α-cristobalite SiO₂(101) with 4.9 single Si-OH groups per nm², reaction O-MoCl4* + MeOH → O-MoCl3(OMe)* + HCl (co-reactant's ligand exchange; following O-H* + MoCl5 → O-MoCl4* + HCl; the grafted Mo is bonded to one O of the surface), A = 1.63 nm² per surface cell | HSE06-D3(BJ)//r2SCAN+rVV10 with a ωB97M-V cluster correction (remark: r2SCAN+rVV10 missed its lab check on barriers; the path ends above the lowest product, and the step's own rise may be far lower; the saddle may be that of another motion) | overall barrier (largest rise from any state to a later one, desorption included) 1.25 eV